DFT results

CaMn₂O₂(PO₄)₂ [#70] by r2SCAN+U shifted to the HSE06 gap => refractive index extrapolated to infinite wavelength 2.18, optical permittivity ε_opt 4.77, refractive index n (λ = 589 nm) 2.39, long-wavelength Δn 0.305, 589 nm birefringence 0.419, direct absorption edge (α = 1 μm⁻¹) 1.99 eV
Sr₂MnS₂F₂ [#115] by r2SCAN shifted to the HSE06 gap => refractive index extrapolated to infinite wavelength 2.00, optical permittivity ε_opt 4.00, refractive index n (λ = 589 nm) 2.07, long-wavelength Δn 0.078, 589 nm birefringence 0.104, Abbe number V_d 19
K2TlMoF6 [P21/c] by r2SCAN+U shifted to the HSE06 gap => refractive index extrapolated to infinite wavelength 1.61, optical permittivity ε_opt 2.61, refractive index n (λ = 589 nm) 1.64, long-wavelength Δn 0.008, 589 nm birefringence 0.009, Abbe number V_d 32
KRaBiTeO₆ [#129] by r2SCAN shifted to the HSE06 gap => refractive index extrapolated to infinite wavelength 2.10, optical permittivity ε_opt 4.41, refractive index n (λ = 589 nm) 2.18, long-wavelength Δn 0.013, 589 nm birefringence 0.016, direct absorption edge (α = 1 μm⁻¹) 3.81 eV
C₁₄H₉Cl₃N₂ [#2] by r2SCAN+rVV10 shifted to the HSE06 gap => refractive index extrapolated to infinite wavelength 1.85, optical permittivity ε_opt 3.41, refractive index n (λ = 589 nm) 1.90, long-wavelength Δn 0.269, 589 nm birefringence 0.307, Abbe number V_d 21
Sr2Cu2FeAlO7 [Ima2] by r2SCAN+U shifted to the HSE06 gap => refractive index extrapolated to infinite wavelength 2.06, optical permittivity ε_opt 4.26, refractive index n (λ = 589 nm) 2.17, long-wavelength Δn 0.238, 589 nm birefringence 0.332, Abbe number V_d 12
hcp Xe [P63/mmc] by r2SCAN+rVV10 shifted to the HSE06 gap => refractive index extrapolated to infinite wavelength 1.56, optical permittivity ε_opt 2.42, refractive index n (λ = 589 nm) 1.57, long-wavelength Δn 0.000, 589 nm birefringence 0.000, Abbe number V_d 50 [expt.: Xe (solid, Fm-3m): refractive index = 1.49 (40 K), electronic permittivity = 2.2]
Rb3Li2TiF9 [P-3m1] by r2SCAN shifted to the HSE06 gap => refractive index extrapolated to infinite wavelength 1.49, optical permittivity ε_opt 2.21, refractive index n (λ = 589 nm) 1.50, long-wavelength Δn 0.005, 589 nm birefringence 0.006, Abbe number V_d 68